Formula & Space group & Case & Functional & Result \\
\hline
CaLaNi2As2 & P-3m1 & - & SevenNet-0 (machine-learned potential) & lowest optical phonon at the zone centre (negative if imaginary) 71.24 cm⁻¹ \\
MgCu2Al3 & P4/mmm & - & PBEsol & lowest optical phonon at the zone centre (negative if imaginary) 84.79 cm⁻¹; resistivity from phonons at 300 K (in the basal plane) 6.111 μΩ cm; resistivity from phonons at 300 K (along c) 8.798 μΩ cm; electron-phonon coupling constant λ 0.331; electrons' mean free path at 300 K 14.53 nm \\
CdGaAsS & R3m & - & r2SCAN & lowest optical phonon at the zone centre (negative if imaginary) 52.09 cm⁻¹ \\
chalcopyrite CuInS2 & I-42d & +1% biaxial strain in the (001) plane & r2SCAN & lowest optical phonon at the zone centre (negative if imaginary) 71.90 cm⁻¹ \\